DFT results

With r²SCAN+rVV10, we obtain for Sr$_3$PbS$_4$ (I4/mmm) an electron effective mass of 0.27 mₑ. Calculations on InAlSb$_2$ (R3m) with hybrid DFT (HSE06) yield a calculated band gap of 1.17 eV.